Simulation summary

| compound | symmetry | system | method | result |
|---|---|---|---|---|
| Rh5AgSn2 | P4/mmm | - | r²SCAN | G 69 GPa; Young's modulus E 186 GPa |
| PtTe5 | P2/m | (001) surface | r²SCAN+rVV10 | surface energy per unit area 0.25 J/m2 |
| Lu2AgGa | Fm-3m | (331) surface | r²SCAN | workfunction 3.48 eV |
| antiperovskite Ni3ZnC | - | (100) surface | r²SCAN | ΔE_ads of undissociated H2 at the r²SCAN level -0.68 eV |
| Ta2As | P4/nmm | - | r²SCAN | formation enthalpy -0.41 eV per atom |
| Li4ZnWO6 | C2/m | (010) surface | r²SCAN | surface energy per unit area 0.70 J/m2 |
| In2Ga3AlAs6 | Pc | - | r²SCAN+rVV10 | bulk modulus B 70 GPa |
| TiB4 | C2/m | - | r²SCAN | formation enthalpy -0.52 eV per atom |
| CuAuBe4 | F-43m | - | r²SCAN | formation enthalpy -0.18 eV per atom |
| TlBiTe2 | R-3m | no spin | r²SCAN+rVV10 | formation enthalpy -0.34 eV per atom |
| KBaPdTaO6 | F-43m | v_O[0] | r²SCAN+rVV10 | total magnetic moment difference (cell with one vacancy minus perfect cell) 0.00 Bohr magnetons |
| InGaS3 | P61 | - | r²SCAN | magnetization M 0.00 μB per atom |
| Ge5S6 | F-43m | - | HSE | V/N 27.4 Å³/atom |
| Li4Au | I4/m | - | r²SCAN+rVV10 | V/N 15.8 Å³/atom |
| La3CBi | Pnma | - | r²SCAN | magnetization M 0.00 μB per atom |
| Be2AsBr | I-42d | - | HSE | calculated energy band gap 2.97 eV |